First-principles data

We ran r2SCAN ΔSCF on r2SCAN+rVV10 geometries on a surface Si atom (bonded to 3 N, and to S of the adsorbate; 0.3 Å below the adsorbate-free surface's top heavy atom) beside intact adsorbed H2S on β-Si3N4 (0001) surface without adsorbates (areal coverage of 0.67 per square nanometer) (remark: its lab check passed, but had no case like this; the surface is metastable, as it has a lower form; at best metastable, as a reacted form is lower) and found that its Si 2p3/2 core ionization energy (relative to the vacuum level of the surface with no adsorbate, calibrated using one experimental peak) is 107.01 eV, its Si 2p3/2 core-level shift with respect to the substrate line is 0.20 eV, its Si 2p3/2 BE shift from the substrate line (initial-state part only) is 0.26 eV and its final-state term of ΔEB(Si 2p3/2) relative to the substrate peak is -0.06 eV.
When a surface Si atom (bonded to 3 Co and 2 Si, and to N of the adsorbate; 0.1 Å above the adsorbate-free surface's top heavy atom) beside reacted SiH3(NMe2) (split into C2H8NSi (on Co and Si) and H (on Co and Si)) on CoSi2(111) without adsorbates, its outer trilayer consisting of one Co plane between two Si planes (areal coverage of 0.91 per square nanometer) is calculated with PBEsol ΔSCF on r2SCAN+rVV10 geometries (remark: its lab check passed, but had no case like this; other products may be lower), the Si 2p3/2 core-level binding energy relative to EF (calibrated against one experimental peak) is 99.70 eV and the Si 2p3/2 core-level shift with respect to the substrate line is 0.13 eV.
We ran r2SCAN ΔSCF on r2SCAN+rVV10 geometries on a surface Si atom (bonded to 4 O; 2.2 Å below the adsorbate-free surface's top heavy atom) beside reacted Cl2 (split into CH3Cl (with CH3 from the slab, with no bond to the surface) and Cl (on Si)) on amorphous SiO2 surface with Si-CH3 species at an areal density of 4.1 nm⁻² (areal coverage of 0.69 per square nanometer) (remark: its lab check passed, but had no case like this; one small patch, and a learned potential made the glass; other products may be lower) and found that its Si 2p3/2 core ionization energy (relative to the vacuum level of the surface with no adsorbate, calibrated using one experimental peak) is 108.09 eV, its Si 2p3/2 core-level shift with respect to the substrate line is 0.00 eV, its Si 2p3/2 BE shift from the substrate line (initial-state part only) is -0.11 eV and its final-state term of ΔEB(Si 2p3/2) relative to the substrate peak is 0.11 eV.
We ran r2SCAN ΔSCF on r2SCAN+rVV10 geometries on a Si atom (bonded to 4 C) of intact adsorbed SiMe4 on Ir(111)-(2×2)-O (θ = 1/4, fcc sites) (areal coverage of 0.98 per square nanometer) (remark: its lab check passed, but had no case like this) and found that its Si 2p3/2 core-level binding energy relative to EF (calibrated against one experimental peak) is 99.61 eV.